Simulation summary

[CCSD(T)//ωB97X-D3(BJ)] gas-phase ion-pair formation e⁻ + BMeEt → BEt⁺ (rearranged) + CH3⁻ + e⁻ (remark: not checked against measurements): reaction threshold energy from thermochemistry at 0 K = 11.68 eV
[PBE0-D3(BJ)//ωB97X-D3(BJ)] gas-phase dissociative ionization e⁻ + BH(NEtMe) → BH + NEtMe⁺ (rearranged) + 2 e⁻ (remark: not checked against measurements): reaction threshold energy from thermochemistry at 0 K = 10.13 eV